crystal; case; theory; remark; solute segregation energy to the lowest-energy site from a substitutional site in bulk Ru (negative if bound) [eV]
Cu impurity at the (10-12) symmetric tilt boundary with [1-210] tilt axis in hexagonal close-packed Ru; one solute atom per 0.69 nm²; DFT-r2SCAN; this method missed its lab check; -0.57